Simulation summary

Formula, Symmetry, System, Functional, Remark, Product ρλ of resistivity and mean free path (constant mean free path) [×10⁻¹⁶ Ω m²]
HfSn, P2_13, r2SCAN structure, r²SCAN, the lattice has imaginary phonons at 295 K in one or more functionals, 15.6